Simulation summary

| Compound | Space group | System | Functional | Lattice thermal conductivity in its best direction at 300 K by the Boltzmann equation in r2SCAN [W/(m K)] | Mean lattice thermal conductivity with one isotope of each element at 300 K by the Boltzmann equation in r2SCAN [W/(m K)] | Share of the heat-carrying phonons' scattering that is by four-phonon collisions at 300 K by the Boltzmann equation in r2SCAN [%] | Free path beyond which half of the heat is carried at 300 K by the Boltzmann equation in r2SCAN [nm] | Lattice thermal conductivity along a at 300 K by the Boltzmann equation in r2SCAN [W/(m K)] | Lattice thermal conductivity along b at 300 K by the Boltzmann equation in r2SCAN [W/(m K)] |
|---|---|---|---|---|---|---|---|---|---|
| Zn2AuInTe4 | Pc | temperature: 300 | r2SCAN+rVV10 | 0.95 | 0.84 | 29.8 | 16.6 | 0.95 | 0.74 |
| ordered Sn0.5Ge0.5O2 | Cmmm | temperature: 300 | r²SCAN | 37.96 | 34.30 | 3.7 | 66.3 | 34.72 | 26.26 |